Compound & System & Functional & Remark & Result \\
\hline
gas-phase reaction GeCl3(NCO) → GeCl3 + NCO & - & PBE0-D3(BJ) & - & Ge-N bond length to the leaving ligand in the reactant 1.797 Å; cumulative Wiberg-Mayer bond order of the leaving ligand to the remaining fragment 0.78; relaxed force constant (1/compliance constant) of the scissile bond 345 N/m; sum of Bader atomic charges over the leaving ligand in the reactant -0.58 e; unrelaxed electronic dissociation energy 384 kJ mol⁻¹ \\
gas-phase reaction Ge(NEt2)4 → Ge(NEt2)3 + NEt2 & - & PBE0-D3(BJ) & - & Ge-N bond length to the leaving ligand in the reactant 1.830 Å; cumulative Wiberg-Mayer bond order of the leaving ligand to the remaining fragment 0.82; relaxed force constant (1/compliance constant) of the scissile bond 334 N/m; sum of Bader atomic charges over the leaving ligand in the reactant -0.56 e; unrelaxed electronic dissociation energy 330 kJ mol⁻¹ \\
gas-phase reaction Ge(NCO)4 → Ge(NCO)3 + NCO & - & PBE0-D3(BJ) & - & Ge-N bond length to the leaving ligand in the reactant 1.796 Å; cumulative Wiberg-Mayer bond order of the leaving ligand to the remaining fragment 0.79; relaxed force constant (1/compliance constant) of the scissile bond 343 N/m; sum of Bader atomic charges over the leaving ligand in the reactant -0.60 e; unrelaxed electronic dissociation energy 419 kJ mol⁻¹ \\
the gas-phase reaction GeCl4(NCMe) → GeCl4 + MeCN & NCMe: acetonitrile & PBE0-D3(BJ) & a ligand is only loosely held & Ge-N bond length to the leaving ligand in the reactant 3.869 Å; cumulative Wiberg-Mayer bond order of the leaving ligand to the remaining fragment 0.00; sum of Bader atomic charges over the leaving ligand in the reactant 0.00 e; unrelaxed electronic dissociation energy 14 kJ mol⁻¹ \\